With r²SCAN, we obtain for a neutral Ru-on-Ta antisite (next to 6 Ru and 8 Ta) in Ta2Ru (Cmcm) (36-atom cell) a density of states within about 0.4 eV of the Fermi level of 0.677 states/eV per atom.

Calculations on the Cu_Au defect in Ti₆PtAu (Pm3̄) (1-in-4 replacement) with PBEsol yield a density of states within about 0.4 eV of the Fermi level of 1.167 states/eV per atom.

With HSE06, we obtain for Mg₆STe₄Se (C2) a formation energy of -1.09 eV/atom.

Calculations on the (110) facet of Sr₂CaMg₃ (P4/mmm) (11.5 Å thick film) with r²SCAN yield a mean distance to the nearest neighbour of 3.411 Å, a distance between the film's outermost nuclei of 9.097 Å and a shortest distance between two atoms of 3.328 Å.

Calculations on the (100) facet of ScPd₂Cu (I4/mmm) (10.1 Å thick film) with r²SCAN yield a mean distance to the nearest neighbour of 2.691 Å, a distance between the film's outermost nuclei of 8.074 Å and a shortest distance between two atoms of 2.667 Å.

Calculations on the (001) surface of CaNiGa4 (Pmma) (13.6 Å film) with HSE06 (remark: doubtful: it includes the strain energy of another functional's geometry) yield a surface energy of 0.71 J/m2.

With PBEsol, we obtain for the (110) facet of Ag₂In₃Bi (Fmm2) (7.4 Å thick film) a surface energy of 0.56 J/m2.

Calculations on the (110) facet of HfTi₄C₅ (I4/mmm) (4.4 Å thick film) with r²SCAN yield a computed band gap of 0.00 eV.